According to r²SCAN+U+rVV10, W2NaO2Cl6 (Imm2, #44) has a plasma frequency of 2.07 eV, a rms Fermi velocity of 6.90 ×10⁵ m/s, a resistivity times mean free path of 79.8 ×10⁻¹⁶ Ω m², a lowest plasma frequency of 0.03 eV, a highest plasma frequency of 3.59 eV and a resistivity times mean free path along best axis of 26.6 ×10⁻¹⁶ Ω m².

At the r²SCAN+rVV10 level, C3H14AgClN6OS3 (P-1) shows a nearest neighbours (O–H) of 0.98 Å, a nearest neighbours (N–H) of 1.01 Å, a nearest neighbours (C–N) of 1.32 Å, a nearest neighbours (C–S) of 1.71 Å, a nearest neighbours (H–Cl) of 2.26 Å and a nearest neighbours (Ag–S) of 2.51 Å.

According to r²SCAN+U, TaGaMnO6 (P42nm, #102) has a gap slope with pressure of 25.1 meV/GPa, a computed gap slope with log volume of -5.87 eV, a computed least direct gap slope with log volume of -5.87 eV, a log moment slope with log volume of 0.55 and a hydrostatic bulk modulus of 234 GPa.

According to r2SCAN, Pd3IrLa2Sb4 (P-4m2, #115) has an electrons per atom (filled shells, Pd 4d) of 9.3, a band centre from the Fermi level (filled shells, Pd 4d) of -3.67 eV, an electrons per atom (filled shells, Sb 5s) of 1.6, a band centre from the Fermi level (filled shells, Sb 5s) of -10.02 eV, an electrons per atom (filled shells, Sb 5p) of 3.4 and a band centre from the Fermi level (filled shells, Sb 5p) of -3.82 eV.